Calculated properties

Calculations on Bi₃FeO₇ [P2₁] with r²SCAN+U shifted to the HSE06 gap yield a calculated onset energy in excess of the band gap E_g of 0.24 eV, an absorption threshold for vertical transitions at α = 10 μm⁻¹ of 1.98 eV, a direct optical absorption coefficient α at λ = 589 nm of 15 per μm and an ideal solar cell efficiency η (thickness L = 0.5 μm, direct absorption) of 26.1 %.